formula, functional, shortest adsorbate-to-substrate C–Ir bond distance [Å], shortest adsorbate-to-substrate O–Ir bond distance [Å], longest C-H bond length in the adsorbate [Å], largest C-C bond length inside the adsorbate [Å], longest C-O bond length in the adsorbate [Å]
CH₂C(O)CCO/Ir(211), rev-vdW-DF2, 2.06, 2.05, 1.10, 1.49, 1.32